With scalar-relativistic MP2, we obtain for a pair of neutral Se and Sr atoms in vacuum (lowest electronic state found, head-on collision, by centre-of-mass energy) (remark: not checked against measurements; less sure, as one determinant describes the pair poorly) a classical turning point at 30 eV of 1.445 Å. With r2SCAN-D4//PBE0-D3(BJ), we obtain for the gas-phase reaction ZrCp2(NH2)2 → ZrCp2(NH2) + NH2 (remark: not checked against measurements) a BDE_298 of 319.9 kJ/mol. Calculations on a regular Si-Si bond with added H near the interface of Si4O5N2 on Si(001) (1.0 Å into the Si from interface 1) with HSE06 (remark: one site in one model; the defect moves or rebonds away from this site) yield a net magnetic moment (spin only) in charge state 0 of 1 μB, a minimum bond length at the H atom (H–Si bond), charge state 0 of 1.491 Å, an atomic charge of H in the intrinsic atomic orbital basis, charge state 0 of -0.14 e and a peak single-atom spin from Hirshfeld population analysis, on Si, in the 0 charge state of 0.49 μB. With ωB97X-D3(BJ), we obtain for gaseous InCl2 (name: indium dichloride) a distance from the indium centre to a ligand chlorine atom of 2.337 Å and a θ(Cl–In–Cl) of 118 deg. Calculations on a substitutional nitrogen impurity (N_O) in amorphous In-Ga-Zn-O of composition In:Ga:Zn = 1:4:1 (at an O site originally bonded to Ga at 1.82 Å, Ga at 1.83 Å, Zn at 2.02 Å) with HISS (remark: a learned potential made the glass; not checked against measurements, and a related check on crystals missed; a single hole may be bound too weakly; one site in one model; includes a lasting rearrangement of the glass) yield an effective correlation energy U of 0.99 eV. Calculations on the reaction MoCl5 → MoCl4* + Cl* at a full inhibitor layer of aniline (bound by aniline + OH* → C6H6N* + H2O; 2.7 per nm²), less one molecule per cell, on a-MoO₃ with 4.1 OH/nm² (Mo native oxide model) (1.46 nm² cell, gas at 10 Pa) with transition-state theory on rev-vdW-DF2//r2SCAN+rVV10 (remark: not checked against measurements; a structure isn't fully relaxed; from a constrained structure, not a true saddle; one patch of a glass that a learned potential made; with estimated vibrations) yield a decadic logarithm of the rate coefficient in s⁻¹ for reaction out of the adsorbed state at 400 °C of 4.7. With HSE06, we obtain for Sc at an interstitial site in elemental silicon (in its lowest form at each charge) (remark: the spin is unsure) a triply degenerate eigenvalue of the elastic dipole tensor (q = 0, > 0 for dilatation of the crystal) of 6.6 eV. With LAK on r2SCAN geometries, we obtain for an In atom (bonded to 6 O; 2.68 Å from the defect) at interstitial H (charge +1; as a hydroxyl; nearest metals Zn at 2.4 Å, In at 2.6 Å, Ga at 2.6 Å, In at 2.7 Å and In at 2.8 Å) in amorphous InGaZnO_x (In/Ga/Zn molar ratio 10/1/1) (remark: such values missed their lab check, which had only other elements; a learned potential made the glass) a quadrupole coupling constant C_Q of ¹¹⁵In of 155 MHz. Calculations on IrF₂(a) → IrF(a) + F(a) on IrAl(110)-Al/Ir with optB88-vdW//rev-vdW-DF2 (remark: this method puts whole depositions too far uphill) yield a reaction energy relative to isolated adsorbed species, without coadsorbate interactions of -0.50 eV. With ωB97M-V//ωB97X-D3(BJ), we obtain for the gas-phase dissociative ionization e⁻ + Ni(CO)(PMe3) → Ni(CO)⁺ + PMe3 + 2 e⁻ (remark: not checked against measurements; far from the other functionals; the double hybrid and the other functionals disagree) an E_th (thermochemical, 0 K) of 8.92 eV. Calculations on tetragonal LuNi₂Si₂ in I4/mmm, #139 with LAK (remark: not checked against measurements) yield a G/A (ballistic) across (001) of 0.861 ×10¹⁵ S/m², a G/A (ballistic) across (100) of 0.704 ×10¹⁵ S/m², a G/A (ballistic) across (110) of 0.665 ×10¹⁵ S/m², a G/A (ballistic) across (101) of 0.743 ×10¹⁵ S/m², a G/A (ballistic) across (111) of 0.694 ×10¹⁵ S/m² and a mean ballistic G/A, averaged over all planes of 0.766 ×10¹⁵ S/m². With r²SCAN, we obtain for orthorhombic TaCoSi in Pnma, #62 (axes b < a < c) a cell length a of 6.179 Å, a unit-cell edge length b of 3.630 Å and a unit cell dimension c of 6.973 Å. With HSE06, we obtain for a C atom occupying a Si lattice site paired with H at an interstitial site in beta-trisilicon tetranitride (net spin 0 μB at charge -1 and 1 μB at charge -2) (remark: it has rearranged away from the named sites; one charge is never the lowest (negative U)) an offset ΔQ of the potential energy curve minima for charge states -1 and -2 of 3.57 amu^½ Å and a largest atom displacement on changing charge state, -1/-2 of 0.64 Å. With HSE06, we obtain for Al_Ga+F near the a-SiO₂/a-InGaZnO₄ interface (model 2) (6.4 Å into the amorphous InGaZnO4 from interface 1) (remark: one site in one model; its depth differs with its charge) a net magnetic moment (spin only) in charge state +2 of 1 μB and a peak single-atom spin from Hirshfeld population analysis, on O, in the +2 charge state of 0.55 μB. Calculations on Ni substituting for Re at the I2 intrinsic stacking fault on (0001) in hexagonal rhenium in P6₃/mmc, #194 with PBEsol on r2SCAN geometries (remark: not checked against measurements) yield a ΔE_seg (site adjacent to the fault plane, nearest position, negative = segregation favored) of 0.165 eV and a segregation energy at the lowest-energy site near the fault (negative = bound) of 0.020 eV. Calculations on gaseous Hacac⁺ (doublet, cation of: acetylacetone (enol)) with ωB97X-D3(BJ) yield a Hirshfeld spin on the CH unit of 0.60 and a Hirshfeld ρ_spin(O not bonded to H) of 0.15. Calculations on the gas-phase dissociation AlMe2I → AlMe2 + I with PBE0-D3(BJ)//ωB97X-D3(BJ) (remark: not checked against measurements) yield an energy required to break the bond at T = 0 K of 3.71 eV. Calculations on the reaction O-[C5H15N2Si]* + MoCl5 → O-MoCl4* + [C5H15N2Si]Cl at a full inhibitor layer of tris(dimethylamino)(methyl)silane (bound by SiMe(NMe2)3 + H* → SiC5H15N2* + C2H7N; 1.4 per nm²), less one molecule per cell, on a-SiO₂ (4.1 OH/nm²) (1.45 nm² cell) with r2SCAN+rVV10 (remark: not checked against measurements; one patch of a glass that a learned potential made; the slab has a lower form) yield an apparent activation energy relative to the separated reactants of 1.72 eV, an E_a from the adsorbed state of 3.05 eV, a reaction energy with the products still adsorbed, referenced to the separated reactants of -0.20 eV and an overall energy change of reaction from isolated reactants to isolated products of 0.42 eV. With harmonic transition-state theory on rev-vdW-DF2, we obtain for the reaction SiCl4* → SiCl3* + Cl* on Ru/Si-terminated CsCl-type RuSi(110) (remark: this method missed its lab check on barriers; DFT didn't follow the whole path) a log10(k_f/s⁻¹) at 200 °C of 5.7, a log10(k_f/s⁻¹) at 300 °C of 6.9, a log10(k_f/s⁻¹) at 400 °C of 7.7, a lg(k_rev/s⁻¹) at 300 °C, site-normalised, unit coverages of -2.6 and a log10 of the reactive sticking coefficient at 300 °C of -5.5. Calculations on oxygen vacancy (V_O) in low-density amorphous InGaZnO₄ (ρ = 4.75 g/cm³) (Fermi level at the conduction band minimum, against ½O2) with DD-PBE0 (remark: a learned potential made the glass; not checked against measurements) yield a standard deviation over samples of the minimum E_form plus long-range migration barrier, charge state +2 of 0.20 eV. Calculations on palladium interstitial in amorphous Ta₅₀Si₂₀N₃₀ (relaxed from the largest voids, mean over sites) with r²SCAN (remark: a learned potential made the glass) yield a Bader charge of Pd at its equilibrium site of -1.07 e, a volume of the Bader basin of Pd at its resting site of 19.0 Å^3, a Pd magmom, relaxed site of 0.0 μB and a distance from Pd to its nearest neighbor at rest of 2.35 Å. Calculations on the reaction 5 Al(C2H5)3(g) + 4 Ti(CH3)Cl3(g) → TiAl(s) + 4 Al(C2H5)2(CH3)(g) + 3 TiCl4(g) + 7/2 C2H4(g) + 7/2 C2H6(g) with CCSD(T) with measured sublimation enthalpies and rev-vdW-DF2's formation energy of the solid yield an enthalpy of reaction at 298 K of -0.47 eV. With PBE0-D3(BJ), we obtain for gaseous Mo(NH2)4 a Mo-N bond length (central atom to ligand) of 1.925 Å, a q_IAO of the central Mo of 1.24 e and a net Bader charge on the Mo center of 1.99 e. With r²SCAN, we obtain for Cl-doped β-Ga₂O₃ (C2/m, 5.56% of O sites substituted, 3.2×10²¹ cm⁻³) (periodic array of neutral dopants, site beside 3 Ga (1 of them tetrahedral), at the undoped r2SCAN lattice, site symmetry m) (remark: not checked against measurements) a mean radius R_1 of the first coordination shell of Cl of 2.341 Å, a min. NN distance of Cl of 2.288 Å, a max. Cl NN distance of 2.368 Å, an off-site displacement of the chlorine atom of 0.44 Å and an average bond length of the replaced host atom before doping of 1.909 Å. With r2SCAN + SOC + Boltzmann transport with a constant mean free path, we obtain for LuPdAl in P-62m (r2SCAN structure) (remark: not checked against measurements) a [ρ(B) − ρ(0)]/ρ(0) (orbital, B ⊥ J, mean of three axes, Bλ = 100 T nm) of 2.4 %, a [ρ(B) − ρ(0)]/ρ(0) (orbital, B ⊥ J, mean of three axes, Bλ = 1000 T nm) of 57 %, an ordinary (orbital) longitudinal magnetoresistance averaged over three axes at a field–mean-free-path product of 100 T nm of 1.3 % and an ordinary (orbital) longitudinal magnetoresistance averaged over three axes at a field–mean-free-path product of 1000 T nm of 25 %. Calculations on N on Se's site next to interstitial H in 2H-WSe2 in P63/mmc (2H polytype, at the measured lattice, charge 0, C3v symmetry, local vibrational mode: the highest of 5, mainly a stretch of N-H) with r²SCAN yield a mode kinetic energy fraction on the defect H of 0.93, a mode kinetic energy fraction on the defect N of 0.07 and an angle between the c axis and the displacement of the defect H atom of 0 deg. With rev-vdW-DF2, we obtain for cyclo[CH2CHCHCHCHCH] adsorbed on Ir(211) a net Bader charge of the adsorbate of -0.12 e, a work function change upon adsorption at one adsorbate per 1.09 nm² of -0.90 eV and a harmonic ν_max of the adsorbate of 3073 cm^-1. Calculations on polar orthorhombic (Pca21) Hf0.5Zr0.5O2 with La on 12.5% of the cation sites and F on 6.25% of the anion sites (stress-free, one quasi-random Hf14Zr14La4O60F4 cell, uniform polarization reversal with oxygen crossing the cation planes, through Pbcm) with r2SCAN+rVV10 yield an average anion displacement during polarization switching, measured against the cations of 0.778 Å and an effective charge per anion over the polarization reversal path of -1.90 e. Calculations on W(CH3C(CH2)(CH3)N)((CH3)3CN) adsorbed on Si-terminated tetragonal WSi2(112) with rev-vdW-DF2 yield a shortest interfacial W–Si bond, adsorbate W to surface Si of 2.56 Å, a minimum W-W bond length between adsorbate and surface of 3.24 Å, a shortest interfacial C–Si bond, adsorbate C to surface Si of 1.92 Å, a shortest interfacial N–Si bond, adsorbate N to surface Si of 1.80 Å, a maximum C–C bond distance in the adsorbate of 1.56 Å and a longest W-N bond length in the adsorbate of 1.99 Å. Calculations on a Ga atom (bonded to 4 O; 2.35 Å from the defect) at an O vacancy holding two H (charge +2; as one H on metal and a hydroxyl; the missing O was bonded to 3 In and 1 Ga; nearest metals Ga at 1.7 Å, In at 2.3 Å, In at 2.6 Å, In at 2.9 Å and In at 3.3 Å) in amorphous InGaZnO_x (In/Ga/Zn molar ratio 3/1/1) with LAK on r2SCAN geometries (remark: such values missed their lab check; a learned potential made the glass) yield a ⁷¹Ga quadrupole coupling constant (C_Q) of 19.4 MHz. With rev-vdW-DF2, we obtain for N_Se in free-standing monolayer InSe (remark: not checked against measurements) a formation enthalpy of the neutral defect with respect to N₂(g) and Se(s) of 2.75 eV. Calculations on one Na atom on free-standing pristine monolayer 1H-MoSe2 (at the transition state for passing through) with r2SCAN+rVV10 yield a sheet deformation energy of 5.73 eV.